DFT results

Task: estimate the r²SCAN result for Sn3InIrRu [Pmm2].
Answer: atomic volume 21.3 Å³/atom

Task: estimate the phonons alone in PBEsol, at 300 K result for CdZr3N [Pm-3m].
Answer: electronic mean free path ℓ at room temperature 4.0 nm

Task: estimate the r2SCAN, for the best-conducting or the mean polarisation result for AlPtBa [P213].
Answer: first plasmon energy E_p (best-conducting or mean polarisation) 10.12 eV

Q: What does r2SCAN+rVV10 give for TlAcSnCl6 [P3]?
A: The density ρ is 5.18 g/cm3, the formation energy with respect to competing phases is -1 meV per atom and the cohesive energy per atom is 3.95 eV atom⁻¹.

Q: What does r²SCAN give for W3Ca2Rb2O12 [P212121]?
A: The density ρ is 4.70 g/cm3, the formation energy with respect to competing phases is 31 meV per atom and the cohesive energy per atom is 6.01 eV atom⁻¹.

Task: estimate the anisotropic Eliashberg theory in PBEsol result for C11b PdZr2.
Answer: T_c obtained by solving the anisotropic Eliashberg equations 0.4 K

Q: What does r2SCAN+rVV10 give for LuK2F5 [Cmcm]?
A: The lowest Γ-point optical vibrational wavenumber is 57 cm-1 and the highest zone-centre phonon wavenumber with the longitudinal-optical (LO) correction is 477 cm-1.

Task: estimate the phonons alone in PBEsol, at 300 K result for NiLiH2 [P4/mmm].
Answer: electronic mean free path ℓ at room temperature 16.2 nm

Q: What does GGA-PBEsol give for SnIrMg [F-43m] (wavelength: 633, thickness: 10)?
A: The b* color value (+ yellow, − blue) is 5, the C* value in CIELAB colour space is 5, the solar-weighted absorptance of a planar surface is 33 %, the luminous transmittance in daylight (10 nm film) is 33 %, the width of the spectral range with hyperbolic behavior is 0.00 eV and the difference in reflectivity between polarization directions at a wavelength of 633 nm is 0 points.

Task: estimate the r2SCAN+U result for Li3MoF6 [P-3c1] (remark: the magnetic order is undecided).
Answer: net spin moment 0.00 Bohr magnetons per atom

Q: What does r²SCAN give for NaBrO2 [P21/c] (remark: without LO-TO splitting)?
A: The maximum zone-center phonon frequency (no LO-TO splitting) is 702 cm-1.

Q: What does r²SCAN give for AgBa2F7 [C2/m]?
A: The net spin moment is 0.00 Bohr magnetons per atom.

Task: estimate the an independent-particle absorption spectrum (r2SCAN, shifted to HSE06's gap) result for α-GeSe [Pnma].
Answer: independent-particle electronic dielectric constant 14.06, variation of the optical absorption onset with polarisation 0.35 eV and theoretical absorption onset offset E_onset − E_g 0.51 eV

Q: What does r2SCAN+rVV10 give for SnCdSBr2 [Cmcm]?
A: The theoretical Kane energy parameter of the lowest vertical band-to-band transition is 0.21 eV.

Q: What does r²SCAN give for Ir2Ca2Ge [Immm]?
A: The atomic volume is 20.4 Å³/atom.

Q: What does r²SCAN give for Nb3Na4SbO12 [R3c]?
A: The piezoelectric coefficient e_33 along the direction of its maximum is 2.97 C m⁻², the maximum longitudinal piezoelectric coefficient d_33 is 16.4 pC/N, the highest longitudinal piezoelectric g constant is 37.7 mV m/N, the max. piezoelectric shear coefficient d_shear is 30.6 pC/N, the d_h is 9.8 pC/N and the largest squared coupling factor of the longitudinal thickness mode is 9.0 %.

Task: estimate the r2SCAN+rVV10 result for Na2SnSe3 [P21/c].
Answer: ground-state exciton binding energy including lattice screening 0.0560 eV, radius of the lowest excitonic state with phonon screening 14.6 angstrom, 90th-percentile phonon energy weighted by contribution to ionic screening 33 meV, fraction of the lowest exciton's binding energy lost to lattice screening 47 % and E_b(direct exciton)/ħω(highest polar phonons) 1.68

Task: estimate the r2SCAN+rVV10 result for CuP4S3I [P-1].
Answer: theoretical Kane energy parameter of the lowest vertical band-to-band transition 0.10 eV

Task: estimate the r²SCAN result for Ru2LaCP [Cmcm].
Answer: theoretical E_gap 0.00 eV

Q: What does r²SCAN give for Li21Nb3Ga2Te4 [P4/nmm] (no spin)?
A: The atomic volume is 21.1 Å³/atom.

Task: estimate the HSE06 result for Be4ZnS5 [C2].
Answer: net spin moment 0.00 Bohr magnetons per atom

Q: What does r2SCAN+rVV10 give for Zr5P3Te4 [P-3m1]?
A: The net spin moment is 0.00 Bohr magnetons per atom.

Q: What does r²SCAN give for FeMnSi [P-3m1]?
A: The maximum local magnetic moment is 3.26 μB, the μ_0M_s is 0.40 T, the modulus of the electron spin polarization P(E_F) is 31 % and the ferromagnetic stabilization energy relative to the lowest competing magnetic order is -48 meV per magnetic atom.

Task: estimate the r²SCAN result for CuSrSeF [P4/nmm].
Answer: static dielectric constant κ 12.3